First-principles data

- Si(111) covered by 1 ML H (one per top Si atom), etch step Cl2(g) → Cl (on a further Si) + Cl (on its neighbour Si), with the surface's Si-Si and Si-Si and Si-H parted (the first reaction of Cl2 near the Si-Si back bond of (*Si)3SiH), periodic surface cell, 1.15 nm² in area: r2SCAN+rVV10 (remark: not checked against measurements) adsorption energy before reaction (negative if bound) -0.23 eV, reaction energy (from the separated reactants to the product) -1.04 eV